At the HSE06 level, Zr6Mo2TiN3 in C2/m, No. 12 shows an E_form of -0.8 eV per atom. At the r2SCAN level, VZrTa4N6 in P-6, No. 174 shows an E_form of -1.4 eV per atom.